First-principles data

formula; symmetry; method; shear modulus [GPa]; elastic modulus [GPa]; Poisson's ratio ν; ρ_calc [g/cm^3]; bulk modulus of elasticity [GPa]; universal anisotropy index A^U
D022 MoNi₃; I4/mmm, No. 139; r²SCAN; 102; 270; 0.32; 9.77; 256; 0.70
Y3ScCSb2; Immm; r²SCAN; 42.8; 109; 0.27; 5.57; 78.5; 0.96
BiMgCrO₅; P2₁/c, No. 14; r2SCAN+U; 31.1; 81.3; 0.31; 5.50; 68.8; 1.9
Ag₂CuTaTe₄; P-42m, No. 111; r2SCAN+rVV10; 14.1; 36.1; 0.28; 6.79; 26.9; 0.30